Relaxed structures from a DFT study of the etch step CH3F(g) → CH3 (on 3 Nb) + F (on 3 Nb) (CH3F breaking its C-F bond) on bare Nb(110)

They can include metastable forms and reference structures, such as a clean host or a free molecule. Learned potentials proposed many of the starting structures, and made any amorphous part.

A slab (CFH3Nb64), relaxed in r2SCAN+rVV10 with the first 32 atoms held:
69
Lattice="11.4108 0 0 -3.8036 10.7582 0 0 0 25" pbc="T T F"
Nb 0.951 1.345 6
Nb 3.804 1.345 6
Nb 6.656 1.345 6
Nb 9.509 1.345 6
Nb 0 4.034 6
Nb 2.853 4.034 6
Nb 5.705 4.034 6
Nb 8.558 4.034 6
Nb -0.951 6.724 6
Nb 1.902 6.724 6
Nb 4.755 6.724 6
Nb 7.607 6.724 6
Nb -1.902 9.413 6
Nb 0.951 9.413 6
Nb 3.804 9.413 6
Nb 6.656 9.413 6
Nb 0 0 8.329
Nb 2.853 0 8.329
Nb 5.705 0 8.329
Nb 8.558 0 8.329
Nb -0.951 2.69 8.329
Nb 1.902 2.69 8.329
Nb 4.755 2.69 8.329
Nb 7.607 2.69 8.329
Nb -1.902 5.379 8.329
Nb 0.951 5.379 8.329
Nb 3.804 5.379 8.329
Nb 6.656 5.379 8.329
Nb -2.853 8.069 8.329
Nb 0 8.069 8.329
Nb 2.853 8.069 8.329
Nb 5.705 8.069 8.329
Nb 0.952 1.346 10.657
Nb 3.807 1.344 10.656
Nb 9.507 1.346 10.662
Nb 6.653 1.35 10.663
Nb -0.003 4.037 10.654
Nb 2.857 4.039 10.672
Nb 5.697 4.041 10.673
Nb 8.552 4.035 10.663
Nb -0.947 6.724 10.661
Nb 1.91 6.72 10.67
Nb 4.751 6.719 10.677
Nb 7.608 6.72 10.658
Nb -1.9 9.412 10.66
Nb 0.953 9.408 10.661
Nb 3.799 9.414 10.658
Nb 6.655 9.411 10.659
Nb 0.004 0 12.889
Nb 8.553 0.005 12.896
Nb 1.908 2.696 12.863
Nb 4.759 2.682 12.883
Nb 7.627 2.676 12.908
Nb 10.457 2.692 12.898
Nb -1.9 5.377 12.899
Nb 0.933 5.384 12.876
Nb 6.672 5.371 12.888
Nb -2.847 8.065 12.896
Nb -0.018 8.081 12.908
Nb 2.836 8.081 12.887
Nb 5.706 8.066 12.862
Nb -0.948 10.757 12.899
Nb 1.899 10.756 12.899
Nb 3.798 5.372 13.042
F 3.845 5.474 15.403
H 2.952 3.822 16.184
H 1.984 5.336 16.215
C 2.967 4.894 16.367
H 3.382 5.142 17.34
